Computed values

Within r2SCAN meta-GGA, KNi2GeP in Cm is found to have a volume of 20.0 Å³/atom.
Within r2SCAN meta-GGA, cubic PbIr$_2$S$_4$ (lead iridium sulfide) in Fd$\bar{3}$m, no. 227 (no spin) is found to have a volume of 21.2 Å³/atom.
cubic ordered Mg$_{0.25}$Zn$_{0.75}$Te in P$\bar{4}$3m, no. 215 was studied in r2SCAN meta-GGA, where its volume equals 29.9 Å³/atom.
RbNaBeF4 in P3m1 was studied in r2SCAN meta-GGA, where its volume equals 14.1 Å³/atom.
Within r2SCANh, trigonal Li$_7$SiSb in P3m1, no. 156 is found to have a volume of 16.1 Å³/atom.
cubic Be$_7$C$_2$N$_2$ in Fd$\bar{3}$m, no. 227 was studied in r2SCAN meta-GGA, where its volume equals 6.7 Å³/atom.
rhombohedral K$_3$Mn$_2$OsH$_9$ (potassium manganese osmium hydride) in R$\bar{3}$m, no. 166 was studied in r2SCAN+rVV10, where its volume equals 13.2 Å³/atom.
trigonal CsFeW$_2$O$_8$ (cesium iron tungsten oxide) in P$\bar{3}$m1, no. 164 was studied in r2SCAN+U, where its volume equals 19.2 Å³/atom.